| compound | symmetry | case | method | remark | result |
|---|---|---|---|---|---|
| InScS3 | P6_3/mmc | - | MACE-MPA-0 (machine-learned potential) | - | volume 23 Å³/atom |
| TiSnP2I2 | Pm | - | rev-vdW-DF2 | - | calculated band gap 0.0 eV |
| Zn5S3SeTe | Imm2 | biaxially strained by -0.5% in the (001) plane | r2SCAN | - | longest distance from S to its first shell of neighbours 2.361 Å; strain normal to the (001) plane 0.564 % |
| alpha-Sn | Fd-3m | -0.8% uniaxial strain along [001] | SCAN | - | density of states within about 0.2 eV of the Fermi level 0.098 states/eV per atom |
| NiAl7 | C2/m | biaxially strained by -1.5% in the (001) plane | PBEsol | - | longest distance from Ni to its first shell of neighbours 2.783 Å; strain normal to the (001) plane 1.179 % |
| Pt4GeSi3 | Pm | -1.5% strain along the [010] axis, no transverse cell relaxation | MACE-MPA-0 (machine-learned potential) | - | energy relative to the unstrained cell 2.675 meV/atom; uniaxial stress, positive in tension -3.737 GPa |
| ZrNi | P4/mmm | 7.5 GPa | PBE | doubtful: it includes the strain energy of another functional's geometry | enthalpy relative to the P4/nmm structure -106.3 meV/atom |
| Ni3Hg2Ga | P4/mmm | - | PBE | without LO-TO splitting | top optical phonon 202 cm-1 |
| AlCu2InO4 | P-3m1 | biaxially strained by -1.6% in the (0001) plane | MACE-MPA-0+D3(BJ) (machine-learned potential) | - | volume 12 Å³/atom |
| SiGe7 | P-43m | biaxially strained by -0.8% in the (111) plane | PET-OMAD-S (machine-learned potential) | - | energy relative to the unstrained cell 1.341 meV/atom; mean in-plane stress, positive in tension -1.233 GPa |
| CrN | I4/mmm | - | SCAN | doubtful | density of states within about 0.4 eV of the Fermi level 0.068 states/eV per atom |
| MgPb3 | Pm-3m | - | PBE | - | mean Fermi velocity 7.447 10⁵ m/s; shear modulus (Hill average) 10.19 GPa; Young's modulus (Hill average) 28.08 GPa; elastic constant C11 46.73 GPa; elastic constant C12 34.52 GPa; elastic constant C44 14.35 GPa |
| Rb2PbO3 | Cmcm | ε_[100] = +0.8%, uniaxial | PBE+D3 | - | energy relative to the unstrained cell 0.248 meV/atom; uniaxial stress, positive in tension 0.447 GPa |
| SnSiO4 | P2 | - | PBE | - | elastic Debye temperature 287.8 K |
| Rb2MnSe2 | Ibam | - | PBEsol | - | calculated band gap 1.1 eV |
| Ru | - | - | RPBE | - | lowest optical phonon at the zone centre (negative if imaginary) 186.6 cm⁻¹ |
| PbSi11 | P3m1 | - | GFN1-xTB (tight binding) | - | volume 23 Å³/atom |
| matlockite-type SrFBr | - | ε_[110] = -3%, uniaxial | PBEsol | doubtful | hole mass (harmonic mean over directions) 4.249 m_e |
| Ti3W3Ir2 | Pmm2 | -2.4% biaxial strain in the (001) plane | MACE-MPA-0 (machine-learned potential) | - | volume 15 Å³/atom |
| CsNb2N6 | Fd-3m | 7.5 GPa | PBE | - | volume 15 Å³/atom |
| Sn2Ge2SSe3 | Pm | 4 GPa | rev-vdW-DF2 | - | lattice constant a 4.256 Å; lattice constant b 3.920 Å; lattice constant c 10.82 Å; density 5.995 g/cm³; mean distance to the nearest neighbour 2.620 Å; shortest distance from Se to its first shell of neighbours 2.569 Å |
| TiV2NbO8 | Cmm2 | - | PBEsol | - | energy of formation -2.6 eV/atom |
| HfSi3O8 | P2 | - | PBE | - | density 6.056 g/cm³; mean distance to the nearest neighbour 1.793 Å; lattice constant a 4.401 Å; lattice constant b 5.147 Å; lattice constant c 4.742 Å; β of the conventional cell 94.20 ° |
| LiCrRu2 | Fm-3m | - | r2SCAN | - | volume 12 Å³/atom |